DFT results

Zn3S2Se in P3m1, P3m1 order with 17% unlike pairs
functional: WC
ΔE relative to the P3m1 ordered structure (33% unlike pairs): 0.060 meV atom⁻¹

MoWN2 in No. 187, +2% (0001) biaxial strain
functional: DFT (PBEsol)
out-of-plane strain ε⊥ for the (0001) orientation: -1.300 %